1. Au2Pt5Mg (space group No. 139), 197Au Mössbauer spectroscopy: r2SCAN meta-GGA Au quadrupole splitting -0.04 mm/s, zz component of the Au electric-field-gradient tensor in its principal axis system -0.42 ×10²¹ V/m², EFG asymmetry parameter η at the Au site 0.00
2. Eu2H3I (space group No. 164): r²SCAN+U asymptotic Curie temperature 17 K
3. BiKCsF6 (space group No. 163): r2SCAN meta-GGA formation enthalpy -2.61 eV/atom
4. glassy Ga0.4O0.6, copper at the gallium position, mean over sites: r2SCAN meta-GGA (remark: the same calculation in HSE06 failed its lab check; a learned potential made the glass) (0/-1) CTL above the VBM 1.19 eV, (-1/-2) CTL above the VBM 3.07 eV